Computed values

Formula; Case; Functional; Remark; Result
InGaZnO4 in a low-density amorphous state at 5.53 g/cm³; "Ga atom (bonded to 4 O; 3.29 Å from the defect) at interstitial H (charge -1; as H on metal; nearest metals Zn at 1.7 Å, Zn at 1.7 Å, Ga at 3.3 Å, Zn at 3.5 Å and In at 3.7 Å)"; LAK on r2SCAN geometries; "such values missed their lab check; a learned potential made the glass; usually not the lowest form at this charge"; nuclear quadrupole coupling constant C_Q of ⁷¹Ga 17.8 MHz
amorphous In-Ga-Zn-O (In:Ga:Zn = 2:2:1); "Ga atom (bonded to 5 O; 3.21 Å from the defect) at interstitial H (charge +1; as a hydroxyl; nearest metals Ga at 2.5 Å, In at 2.7 Å, Ga at 2.8 Å, Zn at 2.8 Å and In at 2.9 Å)"; HSE06 on r2SCAN geometries; "such values missed their lab check; a learned potential made the glass; the sign means little, as η is near 1"; nuclear quadrupole coupling constant C_Q of ⁷¹Ga 8.3 MHz
amorphous In-Ga-Zn oxide (In:Ga:Zn = 1:2:1); "Ga atom (bonded to 4 O; 2.85 Å from the defect) at an O vacancy holding two H (charge +2; as one H on metal and a hydroxyl; the missing O was bonded to 1 In, 2 Ga and 1 Zn; nearest metals Zn at 1.8 Å, In at 2.0 Å, Ga at 2.4 Å, Ga at 2.8 Å and Ga at 3.2 Å)"; LAK on r2SCAN geometries; "such values missed their lab check; a learned potential made the glass; includes a lasting rearrangement of the glass"; nuclear quadrupole coupling constant C_Q of ⁷¹Ga 17.1 MHz
amorphous In-Ga-Zn-O (In:Ga:Zn = 1:3:6); "Ga atom (bonded to 4 O; 3.21 Å from the defect) at interstitial H (charge +1; as a hydroxyl; nearest metals Ga at 2.4 Å, Zn at 2.6 Å, Zn at 2.7 Å, Zn at 2.8 Å and Ga at 3.2 Å)"; r2SCAN; "such values missed their lab check; a learned potential made the glass"; "nuclear quadrupole coupling constant C_Q of ⁷¹Ga 10.0 MHz; EFG asymmetry parameter η 0.73"
amorphous In-Ga oxide (In:Ga = 1:1); Ga atom (bonded to 4 O at 1.86 to 1.90 Å), defect-free, quenched sample 2; LAK on r2SCAN geometries; "such values missed their lab check; a learned potential made the glass"; nuclear quadrupole coupling constant C_Q of ⁷¹Ga -10.1 MHz
amorphous-phase Ga2O3; "Ga atom (bonded to 4 O and 1 H; to 5 O without the defect; 1.77 Å from the defect) at an O vacancy holding one H (charge +1; as H on metal; the missing O was bonded to 3 Ga; nearest metals Ga at 1.7 Å, Ga at 1.9 Å, Ga at 2.5 Å, Ga at 3.1 Å and Ga at 3.5 Å)"; HSE06 on r2SCAN geometries; "such values missed their lab check; a learned potential made the glass"; nuclear quadrupole coupling constant C_Q of ⁷¹Ga -33.5 MHz
amorphous In-Ga-Zn oxide (In:Ga:Zn = 1:3:2); "Ga atom (bonded to 4 O; 2.38 Å from the defect) at interstitial H (charge -1; as a hydroxyl; nearest metals Ga at 2.4 Å, Ga at 2.4 Å, In at 2.6 Å, In at 2.6 Å and Ga at 3.0 Å)"; r2SCAN; "such values missed their lab check; a learned potential made the glass; it may ionize in a larger cell; metals trap two of the electrons, and in HSE06 such forms are almost never as stable as charge +1"; "nuclear quadrupole coupling constant C_Q of ⁷¹Ga -15.5 MHz; EFG asymmetry parameter η 0.76"
amorphous In-Ga-Zn-O (In:Ga:Zn = 10:1:1); Ga atom (bonded to 4 O at 1.79 to 1.87 Å), pristine structure from quench run 2; HSE06 on r2SCAN geometries; "such values missed their lab check; a learned potential made the glass"; nuclear quadrupole coupling constant C_Q of ⁷¹Ga -15.4 MHz
amorphous In-Ga oxide (In:Ga = 1:5); "Ga atom (bonded to 5 O; to 4 O without the defect; 2.56 Å from the defect) at an O vacancy holding one H (charge -1; as H on metal; the missing O was bonded to 3 Ga; nearest metals Ga at 1.9 Å, Ga at 2.0 Å, Ga at 2.6 Å, Ga at 3.2 Å and Ga at 3.4 Å)"; LAK on r2SCAN geometries; "such values missed their lab check; a learned potential made the glass; metals trap two of the electrons, and in HSE06 such forms are almost never as stable as charge +1"; nuclear quadrupole coupling constant C_Q of ⁷¹Ga 11.3 MHz
amorphous In-Ga-Zn-O (In:Ga:Zn = 1:4:1); "Ga atom (bonded to 5 O; 2.70 Å from the defect) at an O vacancy holding two H (charge +2; as one H on metal and a hydroxyl; the missing O was bonded to 1 In and 2 Ga; nearest metals Ga at 1.6 Å, Ga at 2.0 Å, In at 2.6 Å, Ga at 3.2 Å and Ga at 3.3 Å)"; HSE06 on r2SCAN geometries; "such values missed their lab check; a learned potential made the glass"; nuclear quadrupole coupling constant C_Q of ⁷¹Ga -25.5 MHz
amorphous In-Ga-Zn-O (In:Ga:Zn = 1:1:2); "Ga atom (bonded to 4 O; 3.38 Å from the defect) at interstitial H (charge -1; as a hydroxyl; nearest metals Ga at 2.4 Å, In at 2.7 Å, In at 2.8 Å, Zn at 3.0 Å and In at 3.0 Å)"; LAK on r2SCAN geometries; "such values missed their lab check; a learned potential made the glass; it may ionize in a larger cell; metals trap two of the electrons, and in HSE06 such forms are almost never as stable as charge +1; includes a lasting rearrangement of the glass"; nuclear quadrupole coupling constant C_Q of ⁷¹Ga 11.5 MHz
amorphous In-Ga-Zn-O (In:Ga:Zn = 3:2:1); Ga atom (bonded to 4 O at 1.82 to 1.89 Å), pristine structure from quench run 1; LAK on r2SCAN geometries; "such values missed their lab check; a learned potential made the glass"; nuclear quadrupole coupling constant C_Q of ⁷¹Ga -11.6 MHz